PET-MAD-S 1.6 (machine-learned potential) predicts that Na2LiOCl in P4/mmm, tetragonal has a bulk elastic modulus of 43 GPa.